First-principles data

Task: estimate the PBE+D3(BJ) result for a nanosheet of ordered In0.5Ga0.5S0.5Se0.5 [R3m, no. 160] (1 monolayer) (remark: doubtful).
Answer: ionization potential (IP) 5.91 eV

Q: What does PET-OMat-S (machine-learned potential) give for ScInGe2Sb2Te8 [R3m] (remark: doubtful: it includes the strain energy of another functional's geometry)?
A: The ΔH_f is -0.32 eV atom⁻¹.

Task: estimate the PBE+D3(BJ) result for a sheet of Sb6STe8 [C2/m] (1 layer).
Answer: cleavage energy E_cl 0.44 J/m²

Q: What does GGA-PBEsol give for AgCu3O2 [Cmce, no. 64]?
A: The lattice constant a is 5.686 Å, the unit-cell parameter b is 6.955 Å, the lattice constant c is 8.368 Å, the density is 6.634 g/cc, the average nearest-neighbor distance is 1.874 Å and the minimum atomic pair distance r_min is 1.814 Å.

Q: What does PBE0 give for Tl3VSe4 [I-43m, no. 217]?
A: The theoretical largest energy gap near the Fermi level is 2.939 eV and the theoretical E_gap (HOMO-LUMO) is 2.939 eV.

Q: What does SevenNet-0 (machine-learned potential) give for pyrochlore Bi2Sn2O7?
A: The cell volume per atom is 14.1 Å³ per atom.

Q: What does PBE+D3(BJ) give for ordered InTe0.5Se0.5 [R3m, no. 160]?
A: The lattice constant a is 4.176 Å, the lattice constant c is 25.35 Å, the density is 5.676 g/cc, the average nearest-neighbor distance is 2.748 Å and the mean interlayer spacing ⟨d⟩ is 8.450 Å.

Q: What does GGA-PBE give for the (10-10) surface of AlIn5N6 [P31m] (10.5 Å film)?
A: The CBM depth below vacuum is 4.75 eV.

Task: estimate the GGA-PBE result for a P dopant on a Se site in a sheet of Sn2PtS4Se2 (site fraction 1/6).
Answer: substitution energy E_sub 1.18 eV

Task: estimate the GGA-PBEsol result for Heusler Co2MnSi(1 1 0) surface (5.9 Å slab).
Answer: magnetization M 1.05 Bohr magnetons per atom

Task: estimate the MS2 result for rutile GeO2(0 0 1) surface [P4_2/mnm, no. 136] (8.7 Å slab).
Answer: CBM depth below vacuum 6.58 eV

Q: What does LDA give for the neutral Mg vacancy (site 2 of 2) in ordered Mg2Ge0.5Si0.5O4 [P3m1, no. 156] (28-atom simulation cell)?
A: The total spin moment m_s of the cell is 2 Bohr magnetons and the highest spin magnetic moment among all atomic sites is 0.278 Bohr magnetons.

Q: What does r²SCAN give for the neutral O vacancy (3-fold site) in polar orthorhombic ZrO2 (24-atom cell, O-rich growth conditions) (remark: doubtful: it includes the strain energy of another functional's geometry)?
A: The formation enthalpy is 6.54 eV.

Task: estimate the LDA result for Pb3CdSn2Te6 [Cmmm, no. 65].
Answer: N(E) within ~0.4 eV of E_F 0.123 states/eV per atom

Q: What does LDA give for the (010) surface of Ga3AlN4 [Cm] (6.3 Å film)?
A: The CBM depth below vacuum is 4.17 eV.

Q: What does r²SCAN give for a neutral As vacancy (site 2 of 7) in In6AlAs7 [P1] (28-atom cell)?
A: The mean outward displacement of first-shell atoms from the defect site is -0.221 Å and the maximum displacement of a host atom from its unrelaxed position is 0.637 Å.

Task: estimate the LDA result for Sc2InAl3N6(10-10) surface [P31m, no. 157] (9.8 Å slab).
Answer: CBM depth below vacuum 2.47 eV

Task: estimate the GGA-PBE result for a Fe dopant on a Si site in ordered MgGe0.5Si0.5N2 [P2_1, no. 4] (site fraction 1/4).
Answer: theoretical largest energy gap near the Fermi level 0.616 eV and theoretical E_gap (HOMO-LUMO) 0.158 eV

Task: estimate the GGA-PBEsol result for a Bi dopant on a Pt site in a sheet of PtSe2 (25% Bi doping).
Answer: WF 5.00 eV

Task: estimate the GGA-PBEsol result for Bi3SbS3Te3 [Cm, no. 8] (remark: without LO-TO splitting).
Answer: ω_max(Γ) 228 1/cm

Q: What does GGA-PBE give for a C dopant on a N site (site 1 of 2) in beta-Si3N4 (site fraction 1/24)?
A: The total spin moment m_s of the cell is 1 Bohr magnetons and the highest spin magnetic moment among all atomic sites is 0.816 Bohr magnetons.

Q: What does GGA-PBE give for the (110) surface of MgZnO2 [P4/mmm] (8.6 Å film)?
A: The average nearest-neighbor distance is 2.133 Å, the height difference between the highest and lowest nuclei in the film is 6.577 Å and the minimum atomic pair distance r_min is 2.105 Å.

Q: What does GGA-PBE give for δ-Al3Ni2(0001) surface (4.9 Å slab)?
A: The WF is 4.43 eV.

Task: estimate the GGA-PBEsol result for ordered Ga0.25Al0.75As0.5Sb0.25P0.25 [Pm, no. 6].
Answer: empirically predicted hardness H_V 5.786 GPa, polycrystalline longitudinal sound velocity 5.500 km/s, polycrystalline transverse sound velocity 3.103 km/s and Debye temperature from elastic constants 358.1 K

Task: estimate the r²SCAN result for the neutral Se vacancy in ordered PbSe0.5Te0.5 [P4mm, no. 99] (32-atom simulation cell).
Answer: theoretical E_gap (HOMO-LUMO) 0.000 eV

Q: What does vdW-DF-cx give for a nanosheet of HfVTe4 [P2/m, no. 10] (1 monolayer)?
A: The N(E) within ~0.2 eV of E_F is 0.541 states/eV per atom, the spin polarisation of the electronic states near the Fermi level is 61.48 % and the highest spin magnetic moment among all atomic sites is 1.665 Bohr magnetons.

Q: What does PBE+D3(BJ) give for a nanosheet of Sb2SSeTe [R3m, no. 160] (thickness of 2 layers) (remark: doubtful)?
A: The ionization potential (IP) is 4.33 eV.

Task: estimate the GGA-PBEsol result for Sc5MnAl2C2 [I4/mmm].
Answer: N(E) within ~0.4 eV of E_F 0.475 states/eV per atom, spin polarisation of the electronic states near the Fermi level -0.44 % and highest spin magnetic moment among all atomic sites 2.859 Bohr magnetons

Q: What does GGA-PBEsol give for TiGeSi [C2/c, no. 15]?
A: The lattice constant a is 4.872 Å, the unit-cell parameter b is 8.363 Å, the lattice constant c is 4.950 Å, the density is 5.616 g/cc, the average nearest-neighbor distance is 2.564 Å and the β angle of the conventional unit cell is 119.4 degrees.

Q: What does LDA give for B19 WIr(1 0 0) surface (8.9 Å slab)?
A: The N(E) within ~0.2 eV of E_F is 0.797 states/eV per atom.

Task: estimate the GGA-PBEsol result for a neutral O self-interstitial in ScBi2FeO6 [R3, no. 146] (30-atom simulation cell) (remark: not the ground state).
Answer: maximum displacement of a host atom from its unrelaxed position 0.696 Å

Q: What does HSE06@PBE give for BiSb3Se3Te3 [Cm, no. 8]?
A: The theoretical band-gap energy is 0.31 eV.